Computed values

We ran phonons alone in PBEsol, at 300 K on NaSrAg2P2 [P-3m1] and found that its electron λ_mfp(300 K) is 15.1 nm. We ran phonons alone in PBEsol, at 300 K on Nb3Au2 [I4/mmm] and found that its electron λ_mfp(300 K) is 5.6 nm. We ran phonons alone in PBEsol, at 300 K on Li4H [Pm-3m] and found that its electron λ_mfp(300 K) is 5.3 nm. We ran phonons alone in PBEsol, at 300 K on YPtP [P-6m2] and found that its electron λ_mfp(300 K) is 6.3 nm.